Computed values

At the HSE06 level, tetragonal Cu1 In2 Sn1 Sr1 (#107) (remark: doubtful: it includes the strain energy of another functional's geometry) shows an energy of formation of -0.39 eV/atom. At the HSE06 level, orthorhombic Be1 Mg2 Se1 Te3 Zn1 (#38) shows an energy of formation of -0.84 eV/atom. At the optB88-vdW level, rhombohedral C2 Ti3 (#160) (remark: doubtful: it includes the strain energy of another functional's geometry) shows an energy of formation of -0.81 eV/atom. According to PET-MAD-S 1.6 (machine-learned potential), monoclinic Al2 Cu2 S3 Se1 (#5) has an energy of formation of -0.93 eV/atom. At the PBEsol+D3(BJ) level, hexagonal Ag1 Al2 Au1 O4 (#187) (remark: doubtful: it includes the strain energy of another functional's geometry) shows an energy of formation of -1.97 eV/atom. At the r2SCAN level, orthorhombic As3 B1 Ga1 In1 (#44) shows an energy of formation of -0.08 eV/atom. According to r2SCAN, Cu4ZrTe4 (I-42m) has an energy of formation of -0.39 eV/atom. At the vdW-DF3-opt1 level, Zr2PtS4Se2 (P3m1) shows an energy of formation of -1.24 eV/atom. At the r2SCAN level, tetragonal Mo3 Ta1 W2 (#99) shows an energy of formation of -0.08 eV/atom. At the LDA level, rhombohedral Ge4 Pb1 S2 Se3 (#160) (remark: doubtful: it includes the strain energy of another functional's geometry) shows an energy of formation of -0.38 eV/atom. According to r2SCAN, tetragonal Al1 Cu1 In4 Te8 (#111) has an energy of formation of -0.45 eV/atom. At the r2SCAN level, CuCd2InSe4 (Cm) shows an energy of formation of -0.63 eV/atom. According to LDA, Ag3CuAu2Sn2 (Amm2) (remark: doubtful: it includes the strain energy of another functional's geometry) has an energy of formation of 0.00 eV/atom. According to WC, triclinic Ca3 Ga4 O10 Pb1 (#1) (remark: doubtful: it includes the strain energy of another functional's geometry) has an energy of formation of -2.27 eV/atom. According to r2SCAN-L, Ta4Zr2C3 (P3m1) (remark: doubtful: it includes the strain energy of another functional's geometry) has an energy of formation of -0.63 eV/atom. According to optB88-vdW, NbZn2Al (P4/mmm) (remark: doubtful: it includes the strain energy of another functional's geometry) has an energy of formation of -0.26 eV/atom. At the AM05 level, SnGe2S6 (C2/c) shows an energy of formation of -0.24 eV/atom. According to r2SCAN, CuGa3P2Se2 (P-4m2) has an energy of formation of -0.54 eV/atom. At the PET-MAD-S 1.6 (machine-learned potential) level, orthorhombic ordered Ba2Zn0.5Cd0.5 (#65) shows an energy of formation of -0.19 eV/atom. According to r2SCAN, orthorhombic As1 Cs2 Li4 Sb1 (#25) has an energy of formation of -0.71 eV/atom. According to r2SCAN+SOC, Ca8N2P2TeSe (Amm2) (remark: doubtful: it includes the strain energy of another functional's geometry) has an energy of formation of -1.47 eV/atom. According to r2SCAN+D3(BJ), tetragonal Mo1 O6 Sr2 Zn1 (#87) has an energy of formation of -2.63 eV/atom. At the MACE-MPA-0 (machine-learned potential) level, InSbO2 (R-3m) shows an energy of formation of -1.28 eV/atom. At the PET-OMat-S (machine-learned potential) level, orthorhombic C2 N1 Nb1 Ti2 (#38) shows an energy of formation of -0.55 eV/atom.